{"formula": "Zn2Ga3 intermetallic", "sg": "P-3m1", "xc": "r2SCAN", "reflectance at a wavelength of 450 nm [%]": 84, "reflectance at a wavelength of 550 nm [%]": 86, "reflectance at a wavelength of 633 nm [%]": 87, "reflectance at a wavelength of 650 nm [%]": 87}
{"formula": "Zr3Co2AuAl3 intermetallic", "sg": "P-62m", "xc": "r2SCAN", "DOS at the Fermi level (SOC included) [per eV per atom]": 0.21}
{"formula": "PuTe2Se", "sg": "Cmcm", "xc": "r2SCAN+rVV10", "enthalpy of formation [eV atom⁻¹]": -1.14}
{"formula": "V2ZnAl intermetallic", "sg": "P4/mmm", "xc": "r2SCAN", "d_NN(V–V) [Å]": 2.64, "Zn–Al nearest-neighbor distance [Å]": 2.64}